Simulation summary

Compound & Space group & Case & Method & Remark & Total magnetic moment per atom [μB/atom] \\
\hline
Li3CuF6 & R3 & on the lattice of Li3AgF6 & HSE & doubtful: the cells may be in different spin or electronic states, so their differences needn't come from the stated change & 0.2 \\
CaNiO2 & P4/mmm & - & GGA-PBEsol & - & 0.0 \\
intermetallic Co₇Pt & Fm3̄m & - & r²SCAN & - & 1.7 \\
FeS2I & C2/m & +4.5% biaxial strain in the (001) plane, other dimensions held & GGA-PBEsol & - & 0.0 \\
neodymium copper oxide & I4/mmm & - & PBEsol+U & - & 0.8 \\
VHf₂SeS₅ & Cm & - & rVV10 & - & 0.1 \\
intermetallic FeGa & Pm3̄m & on the lattice of AgGa & rev-vdW-DF2 & - & 1.3 \\
intermetallic Pt₃Ni₃Mg₂ & Pmmm & on the lattice of Pt3Ni3Zn2 & mBEEF & - & 0.3 \\